First-principles data

Formula, Case, Method, Remark, Ground-state partial charge on Rh from Bader analysis [e], "Bader charge on Rh in the core-hole state, including the charge of the hole [e]"
clean (111) surface of rhodium, "surface Rh atom (bonded to 9 Rh, and to S of the adsorbate; 0.1 Å above the adsorbate-free surface's top heavy atom) beside reacted thiophene (rearranged), θ = 1.01 nm⁻²", r2SCAN on r2SCAN+rVV10 geometries, other products may be lower, 0.00, -0.11